Simulation summary

Task: estimate the DFT-r2SCAN result for Ca₅Ga (P4/mmm).
Answer: interband contribution to ε2 at 0.5 eV 98, interband contribution to ε2 at 0.75 eV 32, interband contribution to ε2 at 1 eV 15, interband contribution to ε2 at 1.25 eV 13, interband contribution to ε2 at 1.5 eV 10 and interband contribution to ε2 at 2 eV 4.7

Q: What does DFT-r2SCAN give for Ba3Pd2Zn4 (C2/m)?
A: The minimum Pd–Zn interatomic distance is 2.60 Å and the minimum Ba–Zn interatomic distance is 3.31 Å.